Simulation summary

formula	space group	system	functional	remark	electron affinity [eV]
LiInI4O12	-	Sn_I center (site 2 of 2) in a sheet, substitution level 1/8	PBEsol+U	doubtful	6.22
Ni2P2O7	C2/m	(110) slab, film thickness 5.0 Å	PBEsol+SOC	not the ground state	6.22
MnPdO4	-	free-standing 2D crystal	HSE06	-	5.99
IrF4	Fdd2	(010) slab, film thickness 9.5 Å	HSE06	-	6.73
Sr2RuH6	Fm-3m	(110) surface, 10.6 Å film	HSE06	-	1.69
LiAlH4	I41/a	(001) slab, film thickness 5.2 Å	r2SCAN	-	1.85
MgO2	Pa-3	(110) slab, film thickness 6.8 Å	HSE06	-	1.96
Hf4ZrSe10	C2/m	free-standing 2D crystal, 1-layer slab	MS2	-	5.04
ZrSnS4	P21/m	free-standing 2D crystal, 1-layer slab	HISS	-	5.11
Pb3S2Se	Immm	(100) slab, film thickness 8.4 Å	r2SCAN	-	3.21
La2CoAlO6	R-3	(11-20) slab, film thickness 8.0 Å	HISS	-	3.57
HgZnSSe	P2221	(110) surface, 12.2 Å film	PBEsol	-	4.57
LiInSi2O6	C2/c	(001) slab, film thickness 5.1 Å	r2SCAN+D3(BJ)	-	4.28
MgHg2SSe2	Cmc21	(010) surface, 7.3 Å film	HSE06	-	4.21
Ge2SnF8	C2/m	free-standing 2D crystal, 1-layer slab	r2SCAN+rVV10+SOC	-	3.25
MgYAlGe2	P3m1	(11-20) slab, film thickness 8.5 Å	HSE06	-	3.52
ZrTi2SiO8	Cmmm	(100) slab, film thickness 9.5 Å	r2SCAN	-	5.24
HfSeTe	F-43m	(100) slab, film thickness 9.7 Å	r2SCAN	-	4.96
BaCaS2	P63/mmc	(11-20) surface, 4.2 Å film	LDA	-	1.14
LaIn3Bi2	C2/c	(001) surface, 4.6 Å film	r2SCAN	-	4.09
Cd2OS	Cm	(010) slab, film thickness 3.9 Å	HSE06	-	3.72
Cu2GeS3	Cmc21	(110) slab, film thickness 11.1 Å	PBEsol	-	4.46
FrHPo	Amm2	(010) slab, film thickness 6.2 Å	HISS	-	1.80
CaPb2O2Cl2	-	In_Pb center in a sheet, substitution level 1/10	LDA	doubtful	4.77